DFT results

Compound, Space group, Theory, Result
rhombohedral AlGa5Sb6, "R3, no. 146", MACE-MPA-0 (machine-learned potential), elastic constant C44 23.16 GPa; polycrystalline Poisson's ratio ν (Hill average) 0.278; HV (empirical estimate) 3.975 GPa; aggregate compressional wave velocity VP 4.075 km/s; transverse acoustic velocity vT in polycrystalline form 2.261 km/s; ΘD (elastic) 242.1 K
hexagonal IrRbTe2, "P63/mmc, no. 194", MACE-MPA-0+D3(BJ) (machine-learned potential), elastic constant C44 22.25 GPa; polycrystalline Poisson's ratio ν (Hill average) 0.292; aggregate compressional wave velocity VP 3.293 km/s; transverse acoustic velocity vT in polycrystalline form 1.784 km/s; ΘD (elastic) 193.6 K